First-principles data

Q: What does DFT (PBEsol) give for SbSc2Te (space group R3m)?
A: The resistivity times mean free path, ρλ (mean over directions) is 19.79 10⁻¹⁶ Ω m², the resistivity times mean free path, ρλ (in the basal plane) is 15.86 10⁻¹⁶ Ω m², the resistivity times mean free path, ρλ (along c) is 39.21 10⁻¹⁶ Ω m², the Poisson's ratio (Hill average) is 0.270, the longitudinal speed of sound in a polycrystal is 4.577 km/s and the transverse speed of sound in a polycrystal is 2.568 km/s.

Task: estimate the r2SCAN meta-GGA result for Ga2IrRu (space group P4/mmm).
Answer: resistivity times mean free path, ρλ (mean over directions) 10.84 10⁻¹⁶ Ω m², resistivity times mean free path, ρλ (in the basal plane) 10.87 10⁻¹⁶ Ω m², resistivity times mean free path, ρλ (along c) 10.76 10⁻¹⁶ Ω m², Poisson's ratio (Hill average) 0.304, longitudinal speed of sound in a polycrystal 5.372 km/s and transverse speed of sound in a polycrystal 2.852 km/s